Compound, Symmetry, Functional, Result
MgV2O6, P-1, r2SCAN+U, total magnetic moment per atom 0.00 μ_B/atom
Ta2O5, I4/mmm, r2SCAN+rVV10, total magnetic moment per atom 0.00 μ_B/atom
Lu6Zr13N20, R-3m, DFT-r2SCAN, incompressibility 228 GPa
SrCu2ZnSe3, Pnma, DFT-r2SCAN, formation energy -0.88 eV per atom
Ba24N8BrF23, P1, r2SCANh, calculated E_gap 2.12 eV
Hg11MoTe4S8, P1, r2SCAN+rVV10, incompressibility 40 GPa
Zn2BeS3, Cc, r2SCAN+rVV10, formation energy -1.05 eV per atom
Lu3SiC, Cmcm, DFT-r2SCAN, atomic volume 19.9 Å^3/atom